- Pb2HfTiO6 (R3m): SevenNet-l3i5 (machine-learned potential) lowest zone-center optical phonon frequency (negative if imaginary) -51.73 1/cm